Relaxed structures from a DFT study of Mg on Ga's site in GaN (P63mc)

They can include metastable forms, forms that only their symmetry keeps from distorting, and reference structures, such as a clean host or a free molecule. Many lattices were held, and may come from another functional. Learned potentials proposed many of the starting structures, and made any amorphous part.

A supercell with the defect (35 Ga, 1 Mg and 36 N atoms, charge -1), relaxed in r2SCAN:
72
Lattice="-7.9599 2.7574 5.1846 7.9599 -2.7574 5.1846 4.7759 8.2721 5.1846" pbc="T T T"
N 0.003 1.842 1.954
Ga -1.587 0.92 2.59
Ga 1.594 0.903 2.595
N 6.37 -1.838 4.546
N -1.57 0.92 4.542
N 4.777 0.918 4.542
N -3.181 3.675 4.549
N -0.001 3.68 4.544
N 3.175 3.661 4.546
N 1.596 0.925 4.558
Ga 4.782 -0.922 5.184
Ga -3.183 1.821 5.177
Ga 0.007 1.84 5.185
Ga 3.185 1.833 5.187
Ga 6.362 1.847 5.185
Ga -1.596 4.596 5.183
Ga 1.593 4.595 5.182
Ga 4.762 4.609 5.178
Ga 3.184 7.34 5.177
N 4.783 -0.915 7.132
N -3.182 1.837 7.138
N -0.004 1.843 7.133
N 3.192 1.839 7.134
N 6.368 1.84 7.139
N -4.775 4.596 7.138
N -1.592 4.597 7.137
N 1.592 4.592 7.137
N 4.772 4.597 7.138
N 7.96 4.594 7.138
N -0.003 7.344 7.133
N 3.179 7.352 7.139
N 6.368 7.353 7.209
Ga -1.591 0.92 7.777
Ga 1.594 0.929 7.792
Ga 4.776 0.918 7.781
Ga 7.961 0.919 7.775
Ga -3.186 3.674 7.771
Ga -0.001 3.676 7.781
Ga 3.188 3.675 7.78
Ga 6.366 3.683 7.772
Ga 9.55 3.68 7.778
Ga -4.773 6.43 7.78
Ga -1.594 6.437 7.781
Ga 1.592 6.434 7.779
Ga 4.79 6.444 7.78
Ga 7.947 6.443 7.779
Ga 0.011 9.186 7.791
N 1.592 1.001 9.705
N -0.012 3.694 9.732
N 3.195 3.685 9.73
N 6.363 3.678 9.726
N 9.532 3.675 9.73
N -1.597 6.438 9.733
N 1.599 6.416 9.73
N 4.773 6.433 9.743
N 7.968 6.431 9.743
N 0.074 9.149 9.704
N -3.258 9.153 9.704
Ga 0.013 1.841 10.361
Ga 3.172 1.838 10.362
Ga 1.595 4.588 10.368
Ga 4.775 4.6 10.371
Ga 7.954 4.595 10.37
Ga 0.009 7.361 10.361
Ga 3.181 7.353 10.366
Ga 6.369 7.353 10.372
Mg -1.592 10.109 10.353
N 1.594 4.595 12.323
N 4.775 4.589 12.318
N 3.176 7.357 12.314
N 6.368 7.352 12.33
Ga 4.766 6.431 12.976

A supercell with the defect (35 Ga, 1 Mg and 36 N atoms, charge -1), relaxed in HSE06:
72
Lattice="-7.9599 2.7574 5.1846 7.9599 -2.7574 5.1846 4.7759 8.2721 5.1846" pbc="T T T"
N 0.003 1.842 1.954
Ga -1.587 0.919 2.589
Ga 1.594 0.903 2.596
N 6.37 -1.838 4.546
N -1.569 0.92 4.543
N 4.777 0.919 4.542
N -3.181 3.676 4.548
N -0.002 3.68 4.545
N 3.174 3.661 4.547
N 1.596 0.925 4.56
Ga 4.782 -0.922 5.184
Ga -3.183 1.821 5.175
Ga 0.007 1.84 5.185
Ga 3.185 1.833 5.186
Ga 6.362 1.847 5.184
Ga -1.596 4.596 5.182
Ga 1.592 4.595 5.181
Ga 4.762 4.609 5.176
Ga 3.184 7.34 5.176
N 4.784 -0.915 7.132
N -3.182 1.837 7.139
N -0.005 1.843 7.134
N 3.193 1.84 7.134
N 6.368 1.84 7.14
N -4.775 4.596 7.139
N -1.592 4.597 7.138
N 1.592 4.592 7.137
N 4.772 4.597 7.139
N 7.96 4.594 7.139
N -0.002 7.343 7.134
N 3.179 7.352 7.14
N 6.368 7.353 7.217
Ga -1.592 0.92 7.777
Ga 1.593 0.929 7.791
Ga 4.777 0.918 7.78
Ga 7.961 0.918 7.775
Ga -3.186 3.674 7.77
Ga -0.001 3.676 7.78
Ga 3.188 3.676 7.779
Ga 6.366 3.683 7.771
Ga 9.55 3.68 7.777
Ga -4.774 6.43 7.779
Ga -1.594 6.437 7.78
Ga 1.593 6.433 7.779
Ga 4.789 6.444 7.781
Ga 7.947 6.442 7.78
Ga 0.011 9.186 7.79
N 1.592 1.007 9.703
N -0.012 3.695 9.733
N 3.195 3.687 9.731
N 6.363 3.678 9.727
N 9.532 3.675 9.73
N -1.597 6.438 9.733
N 1.6 6.416 9.731
N 4.773 6.433 9.745
N 7.968 6.43 9.745
N 0.079 9.147 9.702
N -3.263 9.15 9.702
Ga 0.013 1.842 10.36
Ga 3.172 1.839 10.361
Ga 1.595 4.588 10.367
Ga 4.775 4.6 10.37
Ga 7.954 4.594 10.37
Ga 0.01 7.361 10.36
Ga 3.182 7.353 10.365
Ga 6.369 7.353 10.371
Mg -1.591 10.109 10.354
N 1.594 4.594 12.324
N 4.775 4.589 12.318
N 3.176 7.357 12.315
N 6.368 7.352 12.331
Ga 4.766 6.431 12.974

A supercell with the defect (35 Ga, 1 Mg and 36 N atoms, charge -1), relaxed in PBEsol:
72
Lattice="-7.9599 2.7574 5.1846 7.9599 -2.7574 5.1846 4.7759 8.2721 5.1846" pbc="T T T"
N 0.003 1.842 1.953
Ga -1.587 0.92 2.59
Ga 1.594 0.904 2.597
N 6.37 -1.838 4.546
N -1.568 0.92 4.542
N 4.778 0.918 4.541
N -3.181 3.675 4.548
N -0.002 3.68 4.544
N 3.174 3.66 4.546
N 1.596 0.925 4.56
Ga 4.782 -0.922 5.184
Ga -3.181 1.82 5.176
Ga 0.007 1.839 5.186
Ga 3.185 1.832 5.187
Ga 6.361 1.848 5.185
Ga -1.596 4.596 5.183
Ga 1.592 4.595 5.182
Ga 4.761 4.609 5.177
Ga 3.182 7.34 5.177
N 4.784 -0.915 7.131
N -3.182 1.836 7.138
N -0.005 1.843 7.133
N 3.193 1.839 7.133
N 6.368 1.84 7.139
N -4.776 4.596 7.138
N -1.592 4.597 7.137
N 1.592 4.591 7.137
N 4.772 4.598 7.138
N 7.96 4.594 7.138
N -0.003 7.343 7.133
N 3.179 7.352 7.139
N 6.368 7.353 7.215
Ga -1.591 0.92 7.778
Ga 1.594 0.931 7.791
Ga 4.777 0.918 7.781
Ga 7.961 0.919 7.775
Ga -3.186 3.674 7.771
Ga -0.001 3.677 7.781
Ga 3.189 3.676 7.78
Ga 6.366 3.683 7.772
Ga 9.55 3.68 7.778
Ga -4.773 6.431 7.78
Ga -1.594 6.437 7.782
Ga 1.593 6.433 7.779
Ga 4.789 6.445 7.782
Ga 7.947 6.443 7.781
Ga 0.013 9.185 7.79
N 1.592 1.008 9.702
N -0.013 3.695 9.732
N 3.196 3.686 9.73
N 6.362 3.678 9.726
N 9.531 3.675 9.73
N -1.597 6.439 9.733
N 1.6 6.415 9.73
N 4.773 6.434 9.745
N 7.968 6.43 9.745
N 0.081 9.145 9.701
N -3.265 9.15 9.701
Ga 0.012 1.843 10.361
Ga 3.172 1.84 10.362
Ga 1.595 4.587 10.367
Ga 4.775 4.6 10.371
Ga 7.952 4.593 10.371
Ga 0.011 7.359 10.361
Ga 3.181 7.353 10.366
Ga 6.369 7.353 10.373
Mg -1.591 10.108 10.354
N 1.594 4.594 12.323
N 4.776 4.589 12.318
N 3.175 7.357 12.314
N 6.368 7.352 12.331
Ga 4.765 6.431 12.974

A supercell with the defect (35 Ga, 1 Mg and 36 N atoms, charge -1), relaxed in RPBE:
72
Lattice="-7.9599 2.7574 5.1846 7.9599 -2.7574 5.1846 4.7759 8.2721 5.1846" pbc="T T T"
N 0.003 1.841 1.953
Ga -1.588 0.92 2.59
Ga 1.594 0.902 2.594
N 6.37 -1.838 4.546
N -1.57 0.921 4.542
N 4.778 0.918 4.541
N -3.181 3.675 4.549
N -0.002 3.68 4.545
N 3.176 3.662 4.547
N 1.596 0.925 4.557
Ga 4.781 -0.922 5.184
Ga -3.185 1.821 5.177
Ga 0.007 1.84 5.186
Ga 3.185 1.832 5.187
Ga 6.361 1.847 5.185
Ga -1.596 4.596 5.184
Ga 1.593 4.595 5.182
Ga 4.763 4.611 5.178
Ga 3.185 7.34 5.177
N 4.783 -0.915 7.131
N -3.182 1.836 7.138
N -0.004 1.842 7.133
N 3.192 1.839 7.134
N 6.368 1.84 7.14
N -4.776 4.596 7.138
N -1.592 4.597 7.137
N 1.592 4.592 7.137
N 4.772 4.597 7.138
N 7.96 4.594 7.138
N -0.003 7.345 7.133
N 3.179 7.352 7.139
N 6.368 7.353 7.201
Ga -1.591 0.92 7.778
Ga 1.594 0.928 7.793
Ga 4.777 0.917 7.781
Ga 7.961 0.918 7.775
Ga -3.186 3.674 7.771
Ga -0.001 3.676 7.781
Ga 3.188 3.676 7.78
Ga 6.367 3.683 7.771
Ga 9.551 3.68 7.778
Ga -4.773 6.431 7.78
Ga -1.593 6.437 7.782
Ga 1.592 6.434 7.779
Ga 4.79 6.445 7.779
Ga 7.946 6.443 7.778
Ga 0.01 9.187 7.792
N 1.592 0.995 9.707
N -0.013 3.693 9.733
N 3.195 3.685 9.731
N 6.363 3.678 9.726
N 9.533 3.675 9.73
N -1.597 6.439 9.734
N 1.599 6.416 9.731
N 4.773 6.434 9.742
N 7.967 6.431 9.742
N -3.253 9.157 9.706
N 0.069 9.152 9.706
Ga 0.013 1.84 10.362
Ga 3.171 1.837 10.362
Ga 1.595 4.586 10.368
Ga 4.775 4.6 10.371
Ga 7.953 4.595 10.37
Ga 0.009 7.362 10.361
Ga 3.181 7.353 10.365
Ga 6.368 7.353 10.372
Mg -1.591 10.109 10.354
N 1.594 4.594 12.324
N 4.776 4.59 12.318
N 3.177 7.357 12.314
N 6.368 7.352 12.33
Ga 4.767 6.432 12.976
